Calculated properties

Compound; Symmetry; System; Method; Remark; Result
Sr3Al4O9; P-1; -; r2SCAN meta-GGA; -; "bandgap temperature coefficient dE_g/dT at 300 K -1.31 meV/K; zero-point renormalization of the band gap -675 meV; total bandgap shift (zero-point + thermal) at 300 K -920 meV; change in band gap from 0 to 300 K -245 meV; Tr(ε∞)/3 2.80"
Sr5(AsO4)3F apatite; -; electrons in the conduction band; r²SCAN with spin–orbit coupling; -; "absolute Seebeck coefficient S(T = 900 K) at doping level N = 1e+18 cm⁻³ -539 μV K⁻¹; absolute Seebeck coefficient S(T = 900 K) at doping level N = 1e+19 cm⁻³ -342 μV K⁻¹; absolute Seebeck coefficient S(T = 900 K) at doping level N = 1e+20 cm⁻³ -161 μV K⁻¹"
CaTi2O4-type MgCr2O4; -; T = 600 K; r²SCAN+U; -; "frequency at 50% cumulative lattice thermal conductivity for 100 nm grains 141 cm^-1; frequency at 90% cumulative lattice thermal conductivity for 100 nm grains 361 cm^-1"
LuBiO3; Pnma; at 300 K; r2SCAN meta-GGA; -; "heat-carrier mean free path (median) 30 nm; median group speed of heat-conducting phonon modes 2.0 km/s; τ_median of heat-conducting phonons 15 ps"
Ga2SnSe4; Cccm; holes; r²SCAN with spin–orbit coupling; -; "absolute Seebeck coefficient S(T = 300 K) at doping level N = 1e+18 cm⁻³ 454 μV K⁻¹; absolute Seebeck coefficient S(T = 300 K) at doping level N = 1e+19 cm⁻³ 260 μV K⁻¹; absolute Seebeck coefficient S(T = 300 K) at doping level N = 1e+20 cm⁻³ 109 μV K⁻¹; absolute Seebeck coefficient S(T = 300 K) at doping level N = 1e+21 cm⁻³ 33 μV K⁻¹"
AgAuIn2O4; P-6m2; electrons in the conduction band; HSE06 with spin–orbit coupling; -; "absolute Seebeck coefficient S(T = 900 K) at doping level N = 1e+18 cm⁻³ -120 μV K⁻¹; absolute Seebeck coefficient S(T = 900 K) at doping level N = 1e+19 cm⁻³ -247 μV K⁻¹; absolute Seebeck coefficient S(T = 900 K) at doping level N = 1e+20 cm⁻³ -136 μV K⁻¹"
CoMn2TiO6; R3; at 600 K; r²SCAN+U; -; "frequency at 50% cumulative lattice thermal conductivity for 100 nm grains 96 cm^-1; frequency at 90% cumulative lattice thermal conductivity for 100 nm grains 243 cm^-1"
W2SeS3; P-6m2; -; r²SCAN and r²SCAN+rVV10; -; highest polar longitudinal optical phonon frequency 437 cm^-1
ordered CuAlTe0.5S1.5; C2; -; r2SCAN meta-GGA; -; highest polar longitudinal optical phonon frequency 469 cm^-1
CuHPO4; R-3; -; r2SCAN meta-GGA; without LO-TO splitting; maximum zone-center phonon frequency (no LO-TO splitting) 3341 cm^-1
orthorhombic ZnTa2O6; -; T = 300 K; r2SCAN meta-GGA; -; "heat-carrier mean free path (median) 23 nm; median group speed of heat-conducting phonon modes 2.3 km/s; τ_median of heat-conducting phonons 7.9 ps"
CuCN2; Cmcm; -; r²SCAN+rVV10; -; enthalpy of formation 0.27 eV per atom
YPSe3S; P-1; -; r²SCAN+rVV10; -; "root mean square displacement (RMSD) of Y along the crystallographic a axis at 298 K 0.118 Å; u_rms(Y) along b at 298 K 0.143 Å; Y c-axis RMS displacement at 298 K 0.144 Å; root mean square displacement (RMSD) of P along the crystallographic a axis at 298 K 0.117 Å; u_rms(P) along b at 298 K 0.113 Å; P c-axis RMS displacement at 298 K 0.138 Å"
Zr2NiRuBi2; I-42d; at 300 K; r2SCAN meta-GGA; -; "phonon thermal conductivity 9.9 W/mK; lattice thermal conductivity without isotope scattering 10 W/mK; lattice thermal conductivity κL for 100 nm grains 5.6 W/mK; thermal diffusivity of the lattice 5.3 mm²/s; isochoric heat capacity Cv 1.87 MJ/(m³ K); heat-capacity-weighted phonon–phonon linewidth in per cent of frequency 0.56"
clinopyroxene SrMnGe2O6; -; T = 600 K; r²SCAN+U; -; "100 × F_cubic/F_harmonic at classical thermal displacements 23; percentage contribution of four-phonon processes to the scattering of heat-carrying phonons 10; percentage contribution of tunneling to thermal conductivity 23"
full-Heusler Co2TiGe; -; -; r2SCAN meta-GGA; -; "vibrational free energy at 50 K 39 meV atom⁻¹; vibrational free energy at 100 K 38 meV atom⁻¹; vibrational free energy at 200 K 25 meV atom⁻¹; vibrational free energy at 298 K 2 meV atom⁻¹; vibrational free energy at 600 K -110 meV atom⁻¹; vibrational free energy at 1000 K -317 meV atom⁻¹"